Computed values

bare Mo(110) surface, MoO2Cl2 adsorbed on a full inhibitor layer of butylamine (bound by BuNH2 → C4H10N* + ½ H2; 5.9 per nm²), cell footprint 1.54 nm² / transition-state theory on optB88-vdW//r2SCAN+rVV10 (remark: not checked against measurements; it binds more strongly between the inhibitors; the adsorbed precursor is ionized, so this holds only at about one per cell; with estimated vibrations) / Ea(molecular desorption, 400 °C) in the Arrhenius rate law: 0.64 eV / log10 of the molecular desorption rate constant in s⁻¹ at 250 °C: 10.3 / log10 of the molecular desorption rate constant in s⁻¹ at 400 °C: 11.7 / log10 of the molecular desorption rate constant in s⁻¹ at 550 °C: 12.5
gas-phase dissociation AuCl(CNMe) → Au(CNMe) + Cl, CNMe: methyl isocyanide / CCSD(T)//ωB97X-D3(BJ) (remark: not checked against measurements) / BDE(0 K): 4.73 eV
polar orthorhombic (Pca21) HfO2 with Bi on 6.25% of the cation sites and compensating vacancies on 1.56% of the O sites, stress-free, one quasi-random Hf30Bi2O63 cell / DFT-r2SCAN (remark: not checked against measurements) / unit-cell dimension a: 5.282 Å / b: 5.047 Å / unit-cell edge c: 5.093 Å
interstitial Ru in amorphous Ta3N5, midgap Fermi level / PBEsol on r2SCAN geometries (remark: not checked against measurements; a learned potential made the glass) / most stable charge state: 2 e
non-crystalline In–Ga–Zn oxide with [In]:[Ga]:[Zn] = 3:1:2, O atom (neighbours Ga at 1.90 Å (which has 4 O), Zn at 1.98 Å (4 O), In at 2.13 Å (5 O); 1.72 Å from the defect) at an O vacancy (charge +2; the missing O was bonded to 3 In and 1 Ga; nearest metals Ga at 2.2 Å, In at 2.3 Å, In at 2.4 Å, In at 2.5 Å and Zn at 3.2 Å) / LAK ΔSCF on r2SCAN geometries (remark: not checked against measurements; a learned potential made the glass; without the cell's charged background, about 0.2 eV higher per unit of positive charge) / O 1s XPS binding energy shift vs. the mean over O atoms in the defect-free film: 1.04 eV
gas-phase formation of W(NH2NH)Cl4 and HCl from WCl5 and N2H4 by protonolysis / PBE0-D3(BJ)//ωB97X-D3(BJ) (remark: the same calculation in ωB97M-V missed its lab check on transition metals' reaction enthalpies; strong spin-orbit coupling is left out) / ΔH of reaction at 298 K: -48.2 kJ mol⁻¹
Ga dissolved interstitially in a-SiCN:H with 39% H, for q = +3, averaged over cells with only the lowest-energy site of each counted / DFT-r2SCAN (remark: this method missed its lab check; the glass is a bond-switching model) / NN distance around Ga: 1.74 Å
missing O atom with H added, near the boundary of amorphous SiO2 on amorphous InGaZnO4 (model 2), 0.5 Å deep in a-InGaZnO4, measured from interface 2 / HISS (remark: one site in one model; the defect moves or rebonds away from this site; a lower structure may be missing; the passivant doesn't stay bonded at the defect; includes a wider rearrangement of the stack; not checked against measurements) / binding energy of H relative to a free H atom (positive if bound), Fermi level at the VBM of amorphous InGaZnO4: 5.52 eV / Eb(H) at EF = midgap of a-InGaZnO4 (vs. free H atom, Eb > 0 means bound): 3.74 eV
amorphous InGaZnO4 cooled from the melt at 270 K/ps, O atom (bonded to 3 In and 1 Ga at 1.87 to 2.20 Å), quenched structure 4, no defects / LAK on r2SCAN geometries (remark: such values missed their lab check; a learned potential made the glass) / ¹⁷O quadrupolar coupling constant C_Q: -1.57 MHz
ZrIr3B4 (space group P63/m), r2SCAN structure / PBEsol + Boltzmann transport with a constant mean free path (remark: the same calculation in r2SCAN missed its lab check; so anisotropic that a polycrystal's value can lie far from the mean) / ordinary RH at 295 K (H ∥ a, low-field limit, negative if electron-like): -4.43 ×10⁻¹⁰ m³/C / RH (ordinary, B → 0, B ∥ c, T = 295 K, negative if electron-like): 5.22 ×10⁻¹⁰ m³/C / low-field ordinary Hall constant at 295 K, averaged over field directions (positive if hole-like): -1.21 ×10⁻¹⁰ m³/C
the gas-phase dissociative electron attachment e⁻ + CHF2CF2CHF2 → CHF2CF2CF2 + H⁻, parent molecule: 1,1,2,2,3,3-hexafluoropropane / r2SCAN-D4//ωB97X-D3(BJ) (remark: not checked against measurements) / Eth (thermochemical, 0 K): 3.42 eV
antiferrodistortive TiSrO3, titanium monovacancy (VTi), charge -3, spin 1/2, about C1 symmetry, nucleus: O with 2 Ti at 1.88 to 2.05 Å and 2 Sr at 2.58 to 2.60 Å, 2.79 Å from the atom with the most spin / DFT-HSE06 (remark: this charge is never the stable one; some of the distortion may be the host's own) / ¹⁷O Fermi contact term: -2.82 MHz / axial component of the ¹⁷O hyperfine tensor, (A∥ − A_iso)/2: -3.13 MHz / oxygen-17 quadrupole coupling constant (QCC): -1.46 MHz / quadrupole asymmetry parameter: 0.37 / spin density integrated over the atom's Voronoi cell: 0.014 electrons / l = 1 component of the spin population in the atom's PAW sphere: 0.014 electrons
a-HfO2 functionalized with OH at 6.7 groups/nm², C atom (in C8H25N4Sn; bonded to 3 H and N; one of 8 alike) of reacted Sn(NMe2)4 (turned into C8H25N4Sn (with H from the slab, on Hf and O)), adsorption density 0.84 nm⁻² / r2SCAN on r2SCAN+rVV10 geometries (remark: one small patch, and a learned potential made the glass; other products may be lower) / Bader effective charge of carbon in the ground state: 0.35 e / Bader charge of C with the core hole (hole charge included): -0.72 e / adsorbate's uptake of Bader electrons in response to core ionisation (overstates the charge transfer): 0.12 / max–min spread in initial-state C 1s chemical shifts among like atoms: 0.61 eV
gaseous MoCl5(NHtBu)⁻, doublet, in loosely held pieces, anion of: (tert-butylamido)pentachloromolybdenum / ωB97X-D3(BJ) / Mo partial atomic charge (Hirshfeld): 0.58 e / Hirshfeld q_min(Cl): -0.34 e / highest net charge on an individual chlorine atom from Hirshfeld population analysis: -0.19 e / spin population (Hirshfeld) of the molybdenum atom: 0.88 / minimum Hirshfeld atomic spin population ρs(Cl): 0.00 / maximum Hirshfeld spin population on a single Cl atom: 0.05
amorphous Al2O3 with 7.2 OH per nm², full inhibitor layer of octylphosphonic acid (bound by OctPO3H2 → OctPO3H2*), 1.11 nm² cell, 4.5 molecules per nm² / r2SCAN+rVV10 (remark: one patch of a glass that a learned potential made; some protons have moved; the slab has a lower form) / absolute energy of the slab's highest occupied level (vs. vacuum): -6.03 eV / lowest unoccupied level of the slab relative to vacuum: -1.43 eV
Cu (space group Fm-3m, cubic), Ru impurity on the (111) surface, non-reconstructed (557) slab, (100)-type close-packed steps, terraces 12.4 Å across, Ru line density 1/(7.6 Å) along the step, vs. Ru substituted for an outermost-layer Cu atom at mid-terrace / r2SCAN+rVV10 on rescaled PBEsol geometries (remark: not checked against measurements) / site energy E_site of an impurity substituting for a host Cu atom in the step-edge row: 0.39 eV / substitutional site energy at a surface-layer Cu position at the step bottom: -0.11 eV / site energy as a step-attached adatom (extra Cu atom referenced to the bulk): 0.92 eV / terrace adatom site energy E_site (bulk reference for the extra host Cu atom): 1.93 eV
EtOH adsorbed on fluorinated bixbyite Y2O3(111), with 3.1 bridging F per nm², coverage 0.52 per nm², intact / HSE06-D3//r2SCAN+rVV10 (remark: not checked against measurements) / adsorbate binding energy Eb (more negative = stronger binding): -1.35 eV
Ru (hcp)/HfN (rock salt, 4 atomic layers)/Ru (hcp) stack in the (0001)/(001)/(0001) orientation, bottom layer first, near-coincidence cell with 5, 3 and 5 surface unit cells, strain no more than 2.3%, twist angles between neighbouring crystals' close-packed directions θ1 = 14°, θ2 = 14° / DFT-r2SCAN (remark: an idealized interface) / lower ruthenium net Bader charge per unit area: -3.2 e/nm² / areal Bader charge density of the HfN: 6.3 e/nm² / top Ru net Bader charge per unit interface area: -3.2 e/nm²
alpha-As2Te3, copper at the arsenic position (CuAs), Wyckoff letter i, multiplicity 4, bonded to 6 Te, mean bond length 2.87 Å / DFT-HSE06 (remark: this charge state isn't settled) / nearest-neighbor Cu-Te distance (charge state +2): 2.51 Å / off-center distance of the Cu dopant, charge state +2: 0.20 Å / nearest-neighbor Cu-Te distance (charge state -2): 2.53 Å / off-center distance of the Cu dopant, charge state -2: 0.69 Å
P adlayer on the mixed Al/Co-terminated CoAl(110) surface, 0.91 nm² of surface per periodic cell / optB88-vdW//rev-vdW-DF2 (remark: not checked against measurements) / average formation energy per adsorbate with respect to PH3 and H2 gases, 1.1 adsorbates/nm²: -1.51 eV / average formation energy per adsorbate with respect to PH3 and H2 gases, 4.4 adsorbates/nm²: -1.49 eV / average formation energy per adsorbate with respect to PH3 and H2 gases, 5.5 adsorbates/nm²: -1.36 eV / average formation energy per adsorbate with respect to PH3 and H2 gases, 6.6 adsorbates/nm²: -1.28 eV / average formation energy per adsorbate with respect to PH3 and H2 gases, 8.8 adsorbates/nm²: -1.14 eV / average formation energy per adsorbate with respect to PH3 and H2 gases, 11.0 adsorbates/nm²: -1.01 eV
F-atom loss on electron ionization of gaseous CrOF3 (products: CrOF2⁺ + F + 2 e⁻) / B2GP-PLYP-D3(BJ)//ωB97X-D3(BJ) (remark: not checked against measurements; the double hybrid and the other functionals disagree; spin-contaminated) / Eth (thermochemical, 0 K): 13.23 eV
polar orthorhombic (Pca21) Hf0.5Zr0.5O2 with Sc on 6.25% of the cation sites, compensating vacancies on 1.56% of the O sites and uncompensated vacancies on 1.56% of the O sites, stress-free, one quasi-random Hf15Zr15Sc2O62 cell, single domain, axis 1 the long one and 3 along the polarization as counted from fluorite / DFT-r2SCAN (remark: not checked against measurements) / elastic modulus C44: 84 GPa / elastic modulus C55: 79 GPa / elastic modulus C66: 115 GPa
gas-phase protolysis Ni(acac)2 + HCl → Ni(acac)Cl + Hacac, Hacac: acetylacetone (enol), acac: acetylacetonate / transition-state theory with Eckart tunneling on r2SCAN-D4//ωB97X-D3(BJ) (ωB97X-V for some structures) (remark: the same calculation in ωB97M-V missed its lab check on rates; a ground state's spin is unsure; overstated, as the saddle lies below the reactants) / log10 of the high-pressure-limit rate constant (cm³ molecule⁻¹ s⁻¹) at 100 °C: -11.0 / log10 of the high-pressure-limit rate constant (cm³ molecule⁻¹ s⁻¹) at 200 °C: -10.7 / log10 of the high-pressure-limit rate constant (cm³ molecule⁻¹ s⁻¹) at 300 °C: -11.0 / log10 of the high-pressure-limit rate constant (cm³ molecule⁻¹ s⁻¹) at 400 °C: -11.2
gaseous Rh(EtCp)(C2H4), name: (ethylcyclopentadienyl)(ethylene)rhodium / binary-encounter-Bethe (BEB) theory on Hartree-Fock orbitals with an ωB97M-V threshold (remark: not checked against measurements; Hartree-Fock's electronic state may differ from DFT's) / total electron-impact ionization cross section Q_ion(8 eV): 0.339 Å² / total electron-impact ionization cross section Q_ion(10 eV): 1.01 Å² / total electron-impact ionization cross section Q_ion(12 eV): 2.26 Å² / total electron-impact ionization cross section Q_ion(15 eV): 4.85 Å² / total electron-impact ionization cross section Q_ion(20 eV): 10.3 Å² / total electron-impact ionization cross section Q_ion(30 eV): 18.6 Å²
an isolated pair of neutral N and Hf atoms, lowest electronic state found, head-on collision, by centre-of-mass energy / scalar-relativistic Hartree-Fock (remark: not checked against measurements; lacks spin-orbit coupling, which matters here) / distance of closest approach at 1 eV: 1.432 Å / distance of closest approach at 3 eV: 1.379 Å / distance of closest approach at 10 eV: 1.240 Å / distance of closest approach at 30 eV: 1.067 Å / distance of closest approach at 100 eV: 0.853 Å
Sr2GeN2 (space group Cmce), r2SCAN structure, axes a < b < c / HSE06 + Boltzmann transport with a constant mean free path (remark: not checked against measurements; its Fermi surface is small, so slight doping could change this greatly; this method found a gap on its coarse mesh, which may be false) / relative resistivity change in a transverse magnetic field (orbital effect, averaged over three axes, B times mean free path of 100 T nm): 9.6 % / relative resistivity change in a transverse magnetic field (orbital effect, averaged over three axes, B times mean free path of 1000 T nm): 240 % / orbital Δρ/ρ (B ∥ I, three-axis average, Bℓ = 100 T nm): 5.1 % / orbital Δρ/ρ (B ∥ I, three-axis average, Bℓ = 1000 T nm): 20 %
amorphous SiO2 with 4.1 OH per 100 Å² of surface, reaction O-H* + Mo(NtBu)2(NMe2)2 → O-Mo(NtBu)2(NMe2)* + HNMe2 (Mo(NtBu)2(NMe2)2 = bis(tert-butylimido)bis(dimethylamido)molybdenum) at a full inhibitor layer of bis(dimethylamino)dimethylsilane (bound by SiMe2(NMe2)2 + H* → SiC4H12N* + C2H7N; 2.1 per nm²), surface cell area 1.45 nm², p = 10 Pa / transition-state theory on HSE06-D3(BJ)//r2SCAN+rVV10 (remark: not checked against measurements; from a constrained structure, not a true saddle; one patch of a glass that a learned potential made; the slab has a lower form; with estimated vibrations) / Arrhenius parameter Ea for the rate constant from the adsorbed state at 250 °C: 1.00 eV / log10 of the rate constant from the adsorbed state in s⁻¹ at 250 °C: -1.8 / log kb (base 10, backward reaction, s⁻¹) at 250 °C: 8.4 / log10 of the reactive sticking probability at 250 °C: -14.3
tBuOH adsorbed on hydroxylated monoclinic ZrO2(-111), with 4.5 bridging OH per nm², not dissociated, surface concentration 0.75E14 cm-2 / r2SCAN+rVV10 (remark: not checked against measurements; a bond of the surface opens) / adsorbate binding energy Eb (more negative = stronger binding): -1.36 eV
Ge–N bond scission by H3PO4(aq) in the Ge(OH)3-NHGe(OH)3 cluster model of an oxidized Ge nitride surface, explicit solvation by 3 further H2O, 1 mol dm⁻³ etchant, by an associative mechanism / r2SCAN-D4/SMD//B3LYP-D4 (remark: this method missed its lab check; the change with temperature is unreliable) / log10 of the Eyring rate constant per bond (s⁻¹) at 80 °C and 1 M etchant: 9.9 / log10 of the Eyring rate constant per bond (s⁻¹) at 160 °C and 1 M etchant: 8.8
oxygen-deficient Lu-doped rutile TiO2 (2 Ti-site Lu and 1 O vacancy in 16 f.u.), lowest-energy config. found, stress = 0, SG P1, ideal rutile axes, a ≤ b / DFT-PBEsol (remark: the same calculation in PBEsol on the r2SCAN+rVV10 structure missed its lab check; the rutile cell can't hold a distortion that may lower it) / electronic contribution to the permittivity along a: 6.20 / ε∞ (E ∥ b): 6.17 / ε^∞_cc: 7.17
the reaction 11/2 [Al(N(CH3)2)3]2(g) + RuF5(g) → RuAl6(s) + 5 Al(N(CH3)2)2F(g) + 23/2 HN(CH3)2(g) + 23/2 CH3NCH2(g) / RPBE//rev-vdW-DF2 (remark: this method missed its lab check, putting depositions too far uphill) / reaction energy (electronic): 5.56 eV / free energy of reaction, ΔGr, at 200 °C and a partial pressure of 1 bar for each gas: -13.93 eV / free energy of reaction, ΔGr, at 300 °C and a partial pressure of 1 bar for each gas: -17.69 eV / free energy of reaction, ΔGr, at 400 °C and a partial pressure of 1 bar for each gas: -21.41 eV
Pca2₁ ZrO2 with 6.25% Si on the cation sites, (001) layer biaxially strained by -3%, one Zr30Si2O64 quasirandom cell, no configurational averaging / DFT-PBEsol (remark: not checked against measurements) / unit-cell dimension a: 5.131 Å / b: 4.887 Å / unit-cell edge c: 5.158 Å